First-principles data

PBEsol on r2SCAN+rVV10 geometries gives a free-standing (111) film of 3 cation layers cut from polar orthorhombic (Pca21) ZrO2 (polar axis c, with 4 H2O taken up on each face per 46 Å² cell) (remark: not checked against measurements) an E_rel of the parent crystal (reference: bulk monoclinic P21/c) of 52.3 meV per cation.
r2SCAN on r2SCAN+rVV10 geometries gives a surface Ir atom (bonded to 9 Ir, and to N of the adsorbate; 1.3 Å below the adsorbate-free surface's top heavy atom) beside intact adsorbed pyrrole on (2×2) phase of fcc-site O on Ir(111) at 1/4 ML coverage (surface concentration Γ = 0.98 nm⁻²) (remark: a bond of the surface opens) a ground-state Bader charge of Ir of 0.16 e and a Q_Bader of Ir (final state, incl. core-hole charge) of -0.01 e.
rev-vdW-DF2 predicts that C atom detachment from a C6* chain to give CCCCC* + C* on Ru(10-15) (chain-C6: a chain of bare carbon atoms) (remark: not checked against measurements) has an energy of reaction with all species adsorbed separately of -0.05 eV.
LAK on r2SCAN geometries predicts that an O atom (bonded to 4 Zn at 1.96 to 2.01 Å) in reduced-density amorphous InGaZnO₄ (ρ = 5.53 g cm⁻³) (pristine structure from quench run 6) (remark: such values missed their lab check; a learned potential made the glass) has a C_Q(¹⁷O) of 1.49 MHz.